Simulation summary

| crystal | space group | case | theory | remark | result |
|---|---|---|---|---|---|
| amorphous In-Ga-Zn-O (In:Ga:Zn = 5:1:6) | - | O atom (bonded to 4 In; 2.91 Å from the defect) at interstitial H (charge -1; as a hydroxyl; nearest metals Zn at 2.3 Å, In at 2.6 Å, In at 2.8 Å, Zn at 2.9 Å and In at 2.9 Å) | HSE06 on r2SCAN geometries | such values missed their lab check; a learned potential made the glass; it may ionize in a larger cell; metals trap two of the electrons, and in HSE06 such forms are almost never as stable as charge +1 | quadrupole coupling C_Q of ¹⁷O -3.60 MHz |
| Tc + Ba system (two neutral atoms in free space) | - | lowest electronic state found, relative to the separate atoms | scalar-relativistic MP2 | not checked against measurements | interaction energy (1.5 Å apart) 26.48 eV |
| decomposition of chemisorbed or physisorbed CH4 to surface-bound CH3 and H on Al/Co-terminated CoAl(110) | - | - | RPBE//rev-vdW-DF2 | not checked against measurements | reaction energy (each species adsorbed separately) 0.03 eV |
| monoclinic ZrO2 | P21/c | W on Zr's site, net spin 2 μB at charge 0 and 3 μB at charge -1 | HISS | the host also self-traps holes; such values missed their lab check | emission width at 0 K (hole capture at charge -1) 0.50 eV |
| bare W(110) | - | reaction Ru(tmm)(CO)3 → C7H5O3Ru* + H* (by C-H scission; Ru(tmm)(CO)3 = tricarbonyl(trimethylenemethane)ruthenium) at a full inhibitor layer of (dimethylamino)trimethylsilane (bound by SiMe3(NMe2) → SiC5H14N* + ½ H2; 2.0 per nm²), less one molecule per cell,, 1.48 nm² cell, gas at 10 Pa | transition-state theory on r2SCAN+rVV10 | not checked against measurements; with estimated vibrations | log10 of the prefactor of the reaction from the adsorbed state in s⁻¹ (250 °C) 13.1; log10 of the rate constant of the reaction from the adsorbed state in s⁻¹ (250 °C) 10.5 |
| initially bare Si0.5Ge0.5(100), with buckled dimers (p(2×2)), after adsorbing 8.2 Br per nm² | - | reaction Br(g) → Br(surface), 1.23 nm² cell | rev-vdW-DF2//r2SCAN+rVV10 | r2SCAN+rVV10 missed its lab check on metals; a rebuilt layer, which a real surface needn't reach; one random arrangement of the alloy | mean reaction energy (from zero up to this coverage) -2.94 eV |
| gaseous TeMe(SiH3) | - | name: methyl(silyl)tellurium | CCSD(T)//ωB97X-D3(BJ) | not checked against measurements | vertical ionization energy 8.22 eV; adiabatic ionization energy 8.03 eV; adiabatic electron affinity (the anion is in loosely held pieces) 0.23 eV; anion vertical detachment energy (the anion is in loosely held pieces) 2.43 eV |
| α-aluminium oxide | R-3c, #167 | magnesium atom occupying an aluminum lattice site, charge -1, no free-carrier scattering, 1e20 defects/cm³ | HSE06 (partly with r2SCAN force constants) + T-matrix and Boltzmann transport | the same calculation in r2SCAN missed its lab check on dopants that give free carriers; the defect's scattering is probably a little low | mean phonon-defect scattering rate from the force-constant change alone (2 THz) 0.044 ns⁻¹; mean phonon-defect scattering rate from the force-constant change alone (3 THz) 0.23 ns⁻¹; mean phonon-defect scattering rate from the force-constant change alone (4 THz) 0.81 ns⁻¹; mean phonon-defect scattering rate from the force-constant change alone (6 THz) 6.8 ns⁻¹; mean phonon-defect scattering rate from the force-constant change alone (8 THz) 28 ns⁻¹; mean phonon-defect scattering rate from the force-constant change alone (12 THz) 67 ns⁻¹ |
| InGaZnO4 | P2/m | Mg on Zn's site next to interstitial H, Ga and Zn ordered in rows, charge +1, C1 symmetry, atom: the defect's H, with 1 O as neighbours | DFT-r2SCAN | - | on-site force constant (stiffest axis, with all other atoms held) 46.7 eV/Å²; on-site force constant (middle axis, with all other atoms held) 2.61 eV/Å²; on-site force constant (softest axis, with all other atoms held) 1.52 eV/Å²; harmonic zero-point energy with H less that with D 88 meV |
| gaseous ZrHCl | - | name: chlorohydridozirconium | ωB97X-D3(BJ) | - | zero-point energy 0.147 eV |
| reaction Ru(C2H5)Cp(CO)2(g) + 2 CH3OH(g) → Ru(s) + 7/2 C2H4(g) + 2 HCHO(g) + 2 CO(g) | - | - | CCSD(T) with measured sublimation enthalpies | - | reaction enthalpy at 298 K 3.76 eV |
| gas-phase reaction Al(CH3)BrCl → AlBr + CH3Cl | - | - | PBE0-D3(BJ) | the same calculation in ωB97M-V missed its lab check on main-group barriers | activation enthalpy at 298 K (one step) 413.6 kJ/mol; activation entropy at 298 K and 1 bar (one step) 5 J/(mol K) |
| gas-phase reaction HfCl4 + SiH(OSiH3)3 → HfHCl3 + SiCl(OSiH3)3 | - | second reactant: a molecular model of a hydride; surface modeled: silica | PW6B95-D3(BJ)//ωB97X-D3(BJ) | not checked against measurements | reaction enthalpy at 298 K 98.2 kJ/mol |
| amorphous In-Ga-Zn-O (In:Ga:Zn = 1:3:6) | - | O atom (bonded to 1 In, 1 Ga and 1 Zn; 2.84 Å from the defect) at an O vacancy holding one H (charge -1; as H on metal; the missing O was bonded to 1 Ga and 2 Zn; nearest metals Ga at 1.5 Å, Zn at 1.7 Å, Zn at 1.8 Å, Zn at 2.7 Å and Ga at 3.3 Å) | DFT-r2SCAN | such values missed their lab check; a learned potential made the glass; metals trap two of the electrons, and in HSE06 such forms are almost never as stable as charge +1 | quadrupole coupling C_Q of ¹⁷O 4.66 MHz; field-gradient asymmetry η 0.60 |
| monoclinic (P21/c) HfO2 with Ti on 12.5% of the cation sites | - | clamped to the polar phase's (111) plane at +2% biaxial strain, in its own lowest orientation, one quasi-random Hf28Ti4O64 cell | r2SCAN+rVV10 | - | mean Born effective charge of Ti 5.15 e; mean Born effective charge of Hf 5.22 e; mean Born effective charge of O -2.60 e |
| near-interfacial V_O defect containing 2 added H atoms, m-HfO2(001) on a-SiO2 | - | 1.5 Å into the monoclinic HfO2 from interface 1 | DFT-r2SCAN | one site in one model; not checked against measurements | passivation reaction energy (negative if exothermic) exchanging atoms with H2 molecules (Fermi level at mid-gap of monoclinic HfO2) -1.55 eV |